DFT results

AsBrInTl [Fmmm], +1.5% biaxial strain in the (001) plane by DFT-PBE → lattice parameter a 7.362 Å, b-axis length 11.40 Å, unit-cell edge length c 12.13 Å, density 6.187 g/cc, nearest-neighbor distance averaged over all atoms 2.925 Å, shortest In–X distance (X in the first shell) 2.676 Å
BrGe2N, freestanding sheet by DFT-PBEsol → lattice parameter a 3.427 Å, b-axis length 4.132 Å, nearest-neighbor distance averaged over all atoms 2.160 Å, z_max − z_min of the atomic positions 7.830 Å